Simulation summary

According to AM05, MoPAs (space group C2/m) has a density of states within about 0.4 eV of the Fermi energy of 0.322 states/eV per atom.
According to r2SCAN+D3(BJ)-ATM, the neutral V_{Cu} defect in BaCuGa3 (space group I4mm) (25-atom supercell) has a density of states within about 0.4 eV of the Fermi energy of 0.410 states/eV per atom.
At the DFT-HSE06 level, the neutral Y_{In} defect (site 2 of 3) in Y6In5Ga (space group C2/m) (36-atom supercell) shows a density of states within about 0.4 eV of the Fermi energy of 0.547 states/eV per atom.
According to r2SCAN+SOC, a neutral Ti-on-Mo antisite in Ti5MoC4Si2 (space group P3m1) (48-atom cell) has a density of states within about 0.4 eV of the Fermi energy of 0.313 states/eV per atom.
At the r2SCAN+SOC level, the Sn_{Bi} defect in LaPd6Bi (space group P4/mmm) (on 1 of 4 sublattice sites) shows a density of states within about 0.4 eV of the Fermi energy of 0.338 states/eV per atom.
According to DFT-r2SCAN, AlFe19Si12 (space group Amm2) has a density of states within about 0.4 eV of the Fermi energy of 0.623 states/eV per atom, a spin polarization P close to the Fermi level of -55.39 % and a maximum local spin moment of 2.311 Bohr magnetons.
According to DFT-r2SCAN, the Ir_{Co} defect (site 1 of 7) in Rh5Co7 (space group P3m1) (4.76% Ir-doped) has a density of states within about 0.4 eV of the Fermi energy of 0.939 states/eV per atom, a spin polarization P close to the Fermi level of -31.02 %, a total spin magnetic moment of the cell of 48.53 Bohr magnetons and a maximum local spin moment of 2.192 Bohr magnetons.
At the DFT-r2SCAN level, the O_{C} defect (site 1 of 2) in Nb2VCN2 (space group Pm) (on 1 of 4 sublattice sites) shows a density of states within about 0.4 eV of the Fermi energy of 0.363 states/eV per atom.